formula	symmetry	functional	lowest zone-center optical phonon frequency (negative if imaginary) [cm^-1]
BeCu3O4	Cm	MACE-MPA-0 (machine-learned potential)	59.86
PbSi<sub>2</sub>C<sub>3</sub>	Imm2, orthorhombic	PBEsol	157.9